First-principles data

| formula | space group | case | functional | remark | result | observed |
|---|---|---|---|---|---|---|
| CoRu6Cu5 | Immm, #71 | - | PET-OMat-S (machine-learned potential) | - | Voigt–Reuss–Hill shear modulus 62.28 GPa; E_Hill 169.4 GPa; Poisson's ratio (Voigt–Reuss–Hill average) 0.360; longitudinal acoustic velocity (polycrystalline average) 5.192 km s⁻¹; S-wave velocity of the polycrystalline material 2.427 km s⁻¹; Debye temperature ΘD from the average sound velocity 347.2 K | - |
| MnCo2In3 | P4/mmm, #123 | - | SevenNet-0 (machine-learned potential) | - | Voigt–Reuss–Hill shear modulus 19.95 GPa; E_Hill 56.18 GPa; elastic tensor component C11 124.2 GPa; elastic tensor component C12 85.26 GPa; elastic tensor component C13 97.78 GPa; elastic tensor component C33 105.1 GPa | - |
| ZrPdGe | Pnma, #62 | - | HSE06 hybrid DFT | - | Voigt–Reuss–Hill shear modulus 87.63 GPa; E_Hill 222.8 GPa; Poisson's ratio (Voigt–Reuss–Hill average) 0.271; longitudinal acoustic velocity (polycrystalline average) 5.637 km s⁻¹; S-wave velocity of the polycrystalline material 3.158 km s⁻¹; Debye temperature ΘD from the average sound velocity 406.8 K | - |
| ScPd2Ga7 | I4/mmm, #139 | - | SevenNet-0 (machine-learned potential) | - | Voigt–Reuss–Hill shear modulus 15.19 GPa; E_Hill 42.92 GPa; elastic tensor component C11 113.0 GPa; elastic tensor component C12 54.90 GPa; elastic tensor component C13 76.44 GPa; elastic tensor component C33 101.4 GPa | - |
| MgMnPt2N | P4/mmm, #123 | - | MACE-MPA-0 (machine-learned potential) | not the ground state | Voigt–Reuss–Hill shear modulus 48.98 GPa; E_Hill 131.7 GPa; elastic tensor component C11 198.6 GPa; elastic tensor component C12 101.8 GPa; elastic tensor component C13 105.1 GPa; elastic tensor component C33 262.6 GPa | - |
| Cr8Co | I4/mmm, #139 | - | MEAM (force field) | - | Voigt–Reuss–Hill shear modulus 103.8 GPa; E_Hill 262.9 GPa; elastic tensor component C11 294.6 GPa; elastic tensor component C12 128.8 GPa; elastic tensor component C13 124.7 GPa; elastic tensor component C33 346.0 GPa | - |
| HgCd2Te3 | Imm2, #44 | - | DFT (PBEsol) | - | Voigt–Reuss–Hill shear modulus 14.04 GPa; E_Hill 37.87 GPa; Poisson's ratio (Voigt–Reuss–Hill average) 0.348; longitudinal acoustic velocity (polycrystalline average) 3.045 km s⁻¹; S-wave velocity of the polycrystalline material 1.468 km s⁻¹; Debye temperature ΘD from the average sound velocity 151.2 K | - |
| ThRhAs | F-43m, #216 | at the lattice parameters of ThRhSb | r2SCAN meta-GGA | - | Voigt–Reuss–Hill shear modulus 23.12 GPa; E_Hill 63.33 GPa; elastic tensor component C11 128.4 GPa; elastic tensor component C12 57.51 GPa; elastic tensor component C44 17.24 GPa | - |
| NbNi4Al | F-43m, #216 | - | PET-OMat-S (machine-learned potential) | - | Voigt–Reuss–Hill shear modulus 75.58 GPa; E_Hill 201.0 GPa; elastic tensor component C11 265.9 GPa; elastic tensor component C12 161.9 GPa; elastic tensor component C44 97.14 GPa; Poisson's ratio (Voigt–Reuss–Hill average) 0.330 | - |
| VAg5 | P2/m | - | SevenNet-0 (machine-learned potential) | - | Voigt–Reuss–Hill shear modulus 24.14 GPa; E_Hill 66.95 GPa; Poisson's ratio (Voigt–Reuss–Hill average) 0.386; longitudinal acoustic velocity (polycrystalline average) 3.728 km s⁻¹; S-wave velocity of the polycrystalline material 1.604 km s⁻¹; Debye temperature ΘD from the average sound velocity 208.2 K | - |
| BaSnS3 | Pm-3m, #221 | at 12 GPa | SevenNet-0 (machine-learned potential) | - | Voigt–Reuss–Hill shear modulus 45.26 GPa; E_Hill 120.0 GPa; elastic tensor component C11 225.7 GPa; elastic tensor component C12 59.98 GPa; elastic tensor component C44 29.47 GPa; Poisson's ratio (Voigt–Reuss–Hill average) 0.326 | - |
| Hf2CoAl4 | Cm | - | PET-OMat-S (machine-learned potential) | - | Voigt–Reuss–Hill shear modulus 41.08 GPa; E_Hill 108.8 GPa; Poisson's ratio (Voigt–Reuss–Hill average) 0.324; longitudinal acoustic velocity (polycrystalline average) 4.609 km s⁻¹; S-wave velocity of the polycrystalline material 2.352 km s⁻¹; Debye temperature ΘD from the average sound velocity 306.7 K | - |
| Hf4SnS7Se3 | P3m1, #156 | - | PET-OMAD-S+D3(BJ) (machine-learned potential) | - | Voigt–Reuss–Hill shear modulus 31.41 GPa; E_Hill 76.78 GPa; elastic tensor component C11 132.7 GPa; elastic tensor component C12 28.70 GPa; elastic tensor component C13 16.28 GPa; elastic tensor component C33 60.26 GPa | - |
| paraelectric lithium tantalate | - | - | DFT (PBEsol) | - | Voigt–Reuss–Hill shear modulus 103.3 GPa; E_Hill 254.4 GPa; elastic tensor component C11 293.4 GPa; elastic tensor component C12 66.52 GPa; elastic tensor component C13 104.2 GPa | LiTaO3 (R3c): Young's modulus = 200 GPa (approximate value); LiTaO3 (trigonal, R3c): shear modulus = 92.02 GPa (298 K, Hill average of measured adiabatic single-crystal elastic constants) |
| CaTiP2O8 | C2/m | - | MACE-MPA-0 (machine-learned potential) | - | Voigt–Reuss–Hill shear modulus 49.33 GPa; E_Hill 119.3 GPa; Poisson's ratio (Voigt–Reuss–Hill average) 0.209; longitudinal acoustic velocity (polycrystalline average) 6.675 km s⁻¹; S-wave velocity of the polycrystalline material 4.049 km s⁻¹; Debye temperature ΘD from the average sound velocity 569.8 K | - |
| CrRu3Al2 | Cmmm | - | SevenNet-0 (machine-learned potential) | - | Voigt–Reuss–Hill shear modulus 53.77 GPa; E_Hill 148.5 GPa; Poisson's ratio (Voigt–Reuss–Hill average) 0.381; longitudinal acoustic velocity (polycrystalline average) 5.736 km s⁻¹; S-wave velocity of the polycrystalline material 2.516 km s⁻¹; Debye temperature ΘD from the average sound velocity 356.7 K | - |